DFT results

Compound	Symmetry	System	Functional	Remark	Result
InGaZnO4	P2/m	Sn on Ga's site next to interstitial O, Ga and Zn ordered in rows, charge 0, spin 1/2, about C1 symmetry, nucleus: In with 6 O at 2.14 to 2.22 Å, 4.04 Å from the atom with the most spin	PBEsol on HSE06 geometries	this charge is never the stable one; the isotropic part lacks core polarization	isotropic ¹¹⁵In hyperfine coupling a -16.0 MHz; axial ¹¹⁵In hyperfine coupling b (A∥ = a + 2b) 2.29 MHz
orthorhombic PtSi	Pnma	r2SCAN structure, axes b < a < c	r2SCAN + Boltzmann transport with a constant mean free path	not checked against measurements; the lattice has imaginary phonons at 295 K in one or more functionals	transverse orbital magnetoresistance Δρ/ρ (averaged over three axes, with field times mean free path at 100 T nm) 1.4 %; transverse orbital magnetoresistance Δρ/ρ (averaged over three axes, with field times mean free path at 1000 T nm) 33 %; longitudinal orbital magnetoresistance Δρ/ρ (averaged over three axes, with field times mean free path at 100 T nm) 0.48 %; longitudinal orbital magnetoresistance Δρ/ρ (averaged over three axes, with field times mean free path at 1000 T nm) 9.9 %
gas-phase oxidative addition of H2O to Ru(C6H6) to form RuH(C6H6)(OH)	-	-	r2SCAN-D4//ωB97X-D3(BJ) (ωB97X-V for some structures)	the same calculation in ωB97M-V missed its lab check on activation energies	activation enthalpy at 298 K (from separated reactants, singlet path) -5.0 kJ/mol
adlayer of Cp on Sc/Si-terminated ScSi(010) (axes c < a < b)	-	slab cell with a surface area of 1.6 nm²	rev-vdW-DF2	a forced packing, past saturation	work function (5.6 per nm²) 4.64 eV; mean Bader charge per adsorbate (5.6 per nm²) -0.61 e
dissociation of adsorbed CH3CH2OH into adsorbed CH3CH2O and H on Ni(111)	-	-	RPBE//rev-vdW-DF2	-	activation barrier from the adsorbed reactant 0.97 eV; energy of the transition state relative to the gas-phase reactant 1.04 eV
α-cristobalite SiO2(101) slab with single (Q3) silanols at a coverage of 4.9 nm⁻²	-	C atom (in a molecule with no bond to the surface; bonded to H and 2 C; one of 5 alike) of intact adsorbed benzaldehyde, θ = 0.61 nm⁻²	PBEsol ΔSCF on r2SCAN+rVV10 geometries	its lab check passed, but had no case like this	core-level C 1s binding energy (from the vacuum level of the adsorbate-free surface, calibrated to one measured line) 290.58 eV
gas-phase dissociative ionization e⁻ + Ru(C6H6)(chd) → Ru(C6H6)⁺ + chd + 2 e⁻	-	chd: 1,3-cyclohexadiene	r2SCAN-D4//ωB97X-D3(BJ)	not checked against measurements	thermochemical threshold energy at 0 K 10.01 eV
a-SiO2 (1 OH per 6 Si, Si36O75H6 supercell)	-	reaction Si-O + HCl → Si-Cl + H-O of one molecule with one Si-O bond, product of attack on Si with 4 O ligands, at one bond of length 1.64 Å selected for a low TS, leaving O attached to 2 Si at 125° relative to the bond	r2SCAN+rVV10	the glass is a bond-switching model	Bader charge of the attacked Si 3.20 e; Bader charge of the leaving O -1.48 e; Bader charge of the molecule's Cl -0.75 e; Bader charge of the transferred H 0.66 e
TiN	Fm-3m	hydrogen trapped by the nitrogen vacancy	r2SCAN+rVV10 on rescaled r2SCAN geometries	not checked against measurements	log10 of the vacancies per host atom needed to trap half of the H (100 °C) -39.9; log10 of the vacancies per host atom needed to trap half of the H (400 °C) -22.2; log10 of the vacancies per host atom needed to trap half of the H (800 °C) -14.0
bare Cu(111)	-	reacted ClF (split into F (on Cu) and Cl (on Cu)), coverage 1.14 per nm²	r2SCAN on r2SCAN+rVV10 geometries	other products may be lower	work function with the adsorbate 5.13 eV
dissociative electron ionisation of an isolated RuH4 molecule giving neutral RuH3, H⁺ and 2 outgoing electrons	-	-	ωB97M-V//ωB97X-D3(BJ)	not checked against measurements	thermochemical threshold energy at 0 K 16.31 eV
Mg at the Σ11 (113)[1-10] symmetric tilt grain boundary in fcc Ir	-	substituting for Ir, 1.17 solute atoms per nm²	PBEsol with spin–orbit coupling + Landauer transport	the same calculation in r2SCAN missed its lab check on pure metals' clean boundaries; may not be converged	specific resistance added to the clean boundary's 0.087 fΩ m²; specific resistance 0.415 fΩ m²; mean electron reflection probability 44.6 %; Landauer conductance per area 1.074 ×10¹⁵ S/m²
freestanding 1T-ZrSe2 monolayer with one Zr adatom	-	-	HSE06	a further charge may be stable	most stable charge with Fermi level in mid gap 1 e; highest stable charge 2 e; lowest stable charge -1 e
m-HfO2	-	N_{i}-H_{i} associate, charge -1, spin 1/2, about C1 symmetry, nucleus: N with 1 H at 1.01 Å and 3 Hf at 2.21 to 2.32 Å, part of the defect and with the most spin	r2SCAN on HSE06 geometries	this charge is never the stable one	net spin on the atom (in its Voronoi cell) 0.546 electrons
the gas-phase ion-pair formation e⁻ + GeMe(OMe)2 → GeMe(OMe)⁺ + OCH3⁻ + e⁻	-	-	r2SCAN-D4//ωB97X-D3(BJ)	not checked against measurements	thermochemical threshold energy at 0 K 8.82 eV
gaseous SnMeI2	-	name: diiodo(methyl)tin	ωB97M-V without VV10//ωB97X-D3(BJ)	not checked against measurements	mean static electronic polarizability 19.7 Å³
Cl-atom loss on electron ionization of gaseous MoO2Cl2 (products: MoO2Cl⁺ + Cl + 2 e⁻)	-	-	r2SCAN-D4//ωB97X-D3(BJ)	not checked against measurements	thermochemical threshold energy at 0 K 13.61 eV
amorphous oxide of In and Ga in the atomic ratio 1:5	-	13 O atoms (those within 4 Å of the defect) at an O vacancy holding one H (charge +1; as H on metal; the missing O was bonded to 3 Ga; nearest metals Ga at 1.8 Å, Ga at 2.2 Å, Ga at 2.3 Å, Ga at 2.8 Å and Ga at 3.4 Å)	r2SCAN	not checked against measurements; a learned potential made the glass; without the cell's charged background, about 0.2 eV higher per unit of positive charge	mean initial-state O 1s binding-energy shift (relative to the same atoms without the defect) 0.21 eV
bare Mo(110)	-	ordered monolayer of the thiol C4H10S (R-SH → RS* + ½ H2, R = butyl), 3.58 molecules per nm², 1 per cell	rev-vdW-DF2	this kind of calculation missed its lab check; such changes were mostly too negative	change in work function on coating -1.55 eV
CsCl-type NiAl(110) / C54 TiSi2(001) junction	-	stacking order from bottom to top, 8:5 coincidence of surface cells, maximum strain 1.9%, 24° twist between close-packed rows of successive crystals, axes chosen so that a < b < c	r2SCAN	an idealized interface	net Bader charge per area of the lower NiAl 0.6 e/nm²; net Bader charge per area of the upper TiSi2 -0.6 e/nm²
gas-phase dissociative ionization e⁻ + SnH2(NMe2)2 → SnH(NMe2)2⁺ + H + 2 e⁻	-	-	B2GP-PLYP-D3(BJ)//ωB97X-D3(BJ)	not checked against measurements	thermochemical threshold energy at 0 K 9.10 eV
HCl* → Cl* + H* on Co(0001)	-	-	r2SCAN+rVV10//rev-vdW-DF2	the same calculation in rev-vdW-DF2 missed its lab check; the path may rise further; only an estimate, as no saddle converged	activation barrier from the adsorbed reactant 0.11 eV; energy of the transition state relative to the gas-phase reactant -0.18 eV
reaction Mo((CH3)3CN)2(N(CH3)2)2(NH3)* → Mo((CH3)3CN)2(N(CH3)2)(NH3)* + N(CH3)2* on Mo/N-terminated β-Mo2N(001)	-	-	r2SCAN+rVV10//rev-vdW-DF2	this method puts whole depositions too far uphill; the program warned about an electronic state	reaction energy (each species adsorbed separately) -0.28 eV
gas-phase dissociation Hf(NHMe)4⁺ → Hf(NHMe)3 + NHMe⁺ (rearranged)	-	-	ωB97M-V//ωB97X-D3(BJ)	not checked against measurements	dissociation energy at 0 K 2.85 eV